DFT results

1. LaTiTaO₆ in P321, No. 150: r2SCAN meta-GGA mass density 6.59 g/cm3, signed distance to the hull of all other phases (positive above) 75 meV atom⁻¹, cohesive energy of the solid 7.14 eV per atom
2. LiSrP in P-6m2: HSE06 hybrid DFT εs 18
3. RuGaAl in P4/nmm, No. 129: r2SCAN meta-GGA root mean square Fermi velocity 2.85 10⁵ m/s
4. ordered HfSe₀.₄S₂.₆ in P2₁/m, No. 11: a calculation of effective masses (r²SCAN on HSE06+D3's structure, without spin-orbit coupling) largest principal effective mass of holes 3.30 m_0, energy separation between the highest and second-highest valence bands at the VBM k-point 0.21 eV, smallest vertical gap to the next band up among states near the conduction band edge 0.00 eV, minimum splitting between the top two valence bands near the VBM 0.03 eV, energy separation between the CBM and the opposite-spin conduction band edge 0.00 eV, splitting between the spin-up and spin-down valence band maxima 0.00 eV